DFT results

* FeHC5O4(20-1) surface (C2/m, no. 12), terminated by O over O and Fe2H2C10O4: DFT (r2SCAN) outer atoms move out from slab middle (O) -0.14 Å
* MnSeO4·5H2O(01-1) surface (P-1, no. 2), terminated by H (out of OH2) over H, O, OH (out of O2H), H, O (out of O2H), O, SeH2, OH (out of OH2) and H: r2SCAN+U+rVV10 outer atoms move out from slab middle (H) 0.08 Å
* C2H7GdO8S(01-1) surface (P-1, no. 2), terminated by O over H: r2SCAN+rVV10 outer atoms move out from slab middle (O) 0.04 Å
* CuMnHfSe4(011) surface (Imma, no. 74), terminated by half a layer of Mn over Cu: DFT (r2SCAN) outer atoms move out from slab middle (Mn) -0.66 Å
* CuAsO3(0001) surface (R-3, no. 148), terminated by half a layer of As over 3 O: DFT (r2SCAN) outer atoms move out from slab middle (As) -0.55 Å
* In6TeO12(21-34) surface (R-3, no. 148), terminated by O over In6TeO10: DFT (r2SCAN) outer atoms move out from slab middle (O) 0.17 Å
* rock-salt TiC (Fm-3m), (110) surface, ending in half a plane of TiC over TiC: DFT (r2SCAN) outer atoms move out from slab middle (Ti) -0.19 Å, outer atoms move out from slab middle (C) -0.13 Å
* C2H5AgN2O5 (P21/c), (100) surface, ending in H (out of CH2) over H, H, C, N, O, CH (out of CH2) and H: r2SCAN+rVV10 outer atoms move out from slab middle (H) -0.01 Å
* chondrodite Mg5Si2O8F2(100) surface, terminated by Mg over F: DFT (r2SCAN) outer atoms move out from slab middle (Mg) -0.24 Å
* TlCu2S2(103) surface (I4/mmm, no. 139), terminated by Cu over S: DFT (r2SCAN) outer atoms move out from slab middle (Cu) -0.54 Å
* Mn2NbSe6(20-1) surface (C2/m, no. 12), terminated by 2 Se over Se: r2SCAN+rVV10 outer atoms move out from slab middle (Se) 0.02 Å
* FeGaAl(010) surface (Pmmm, no. 47), terminated by half a layer of Ga over FeAl: DFT (r2SCAN) outer atoms move out from slab middle (Ga) 0.16 Å
* Ti3Si(100) surface (P42/n, no. 86), terminated by Ti over Si and Ti: DFT (r2SCAN) outer atoms move out from slab middle (Ti) -0.17 Å
* DyPtSb (F-43m), (100) surface, ending in half a plane of Pt over DySb: DFT (r2SCAN) outer atoms move out from slab middle (Pt) -0.56 Å
* tin disulfide(100) surface (Fd-3m, no. 227), terminated by SnS2 over SnS2: DFT (r2SCAN) outer atoms move out from slab middle (Sn) -0.21 Å
* silver dichromate(010) surface (P-1, no. 2), terminated by half a layer of O over O: DFT (r2SCAN) outer atoms move out from slab middle (O) -0.05 Å
* BaAlSiH(11-20) surface (P3m1, no. 156), terminated by BaAlSiH over BaAlSiH: DFT (r2SCAN) outer atoms move out from slab middle (Ba) 0.25 Å, outer atoms move out from slab middle (Si) 0.07 Å, outer atoms move out from slab middle (Al) -0.12 Å, outer atoms move out from slab middle (H) 1.16 Å
* ordered Sr0.5Ca0.5O2(100) surface (C2, no. 5), terminated by half a layer of O over O: DFT (r2SCAN) outer atoms move out from slab middle (O) -0.29 Å
* TaV4W(100) surface (F-43m, no. 216), terminated by half a layer of Ta over 2 V: DFT (r2SCAN) outer atoms move out from slab middle (Ta) -0.41 Å
* 2H beta-gallium selenide(0001) surface, terminated by Se over Ga: r2SCAN+rVV10 outer atoms move out from slab middle (Se) 0.00 Å
* BaSn(001) surface (Cmcm, no. 63), terminated by half a layer of BaSn over BaSn: DFT (r2SCAN) outer atoms move out from slab middle (Ba) -0.05 Å, outer atoms move out from slab middle (Sn) -0.20 Å
* Sr3Nb2O8(01-12) surface (R-3m, no. 166), terminated by O over SrO: DFT (r2SCAN) outer atoms move out from slab middle (O) 0.25 Å
* CaMg5As4(10-12) surface (P-3m1, no. 164), terminated by Mg over Mg and As: DFT (r2SCAN) outer atoms move out from slab middle (Mg) -0.24 Å
* TlSn2Br5(102) surface (I4/mcm, no. 140), terminated by Sn over Br: r2SCAN+rVV10 outer atoms move out from slab middle (Sn) -0.53 Å
* ordered AgGa0.5Al0.5O2(10-10) surface (P-3m1, no. 164), terminated by AgO2 over GaAl: DFT (r2SCAN) outer atoms move out from slab middle (Ag) 0.08 Å
* ZrNbP(100) surface (Pnma, no. 62), terminated by P over Nb: DFT (r2SCAN) outer atoms move out from slab middle (P) -0.13 Å
* PrMoO4Br(100) surface (P-1, no. 2), terminated by O over O and Br: DFT (r2SCAN) outer atoms move out from slab middle (O) -0.09 Å
* NiSc7Br12(10-10) surface (R-3, no. 148), terminated by Br over Br, Br, Sc, Br, Sc, Br, ScBr and NiSc: r2SCAN+rVV10 outer atoms move out from slab middle (Br) -0.06 Å
* Nd3UO6Cl3(10-10) surface (P63/m, no. 176), terminated by Cl over Nd: DFT (r2SCAN) outer atoms move out from slab middle (Cl) 0.19 Å
* Hf2Pt3(110) surface (I4/mmm, no. 139), terminated by Hf2Pt3 over Hf2Pt3: DFT (r2SCAN) outer atoms move out from slab middle (Hf) -0.04 Å
* Tm2Ni2Sn(100) surface (P4/mbm, no. 127), terminated by Tm over Ni: DFT (r2SCAN) outer atoms move out from slab middle (Tm) -0.13 Å
* Sr3ZnPtO6(11-20) surface (R-3c, no. 167), terminated by 2 Sr over 2 O: DFT (r2SCAN) outer atoms move out from slab middle (Sr) -0.21 Å